* ScMn2B2 [I4/mmm], (110) surface: r2SCAN meta-GGA work function 3.8 eV
* MnO2 [I4/m]: r²SCAN+U (on a learned potential's structures, which DFT didn't relax again where its forces were small, with any size correction from that potential's own relaxations) migration barrier for interstitial H in all three directions 1.922 eV